First-principles data

A neutral Sr vacancy (site 2 of 2) in Sr2LaInTe4 (space group P2/m) (32-atom cell, from the pure elements) was studied in TM (remark: doubtful: it includes the strain energy of another functional's geometry), where its energy of formation equals 3.9 eV.
Within r2SCAN+rVV10, a neutral boron interstitial in CoW3B3 (space group #63) (42 atoms per supercell, pure elements as reference) is found to have an energy of formation of 3.9 eV.